When Lu on Hf's site next to W on Hf's site in monoclinic HfO2 [P21/c] (charge +1, atom: Lu with 7 O at 2.13 to 2.35 Å, part of the defect) is calculated with PBEsol ΔSCF on r2SCAN geometries (remark: such values missed their lab check, which had only other elements), the Lu 4d core-level binding energy shift relative to substitutional Lu on the Hf site in charge state -1 is 0.56 eV.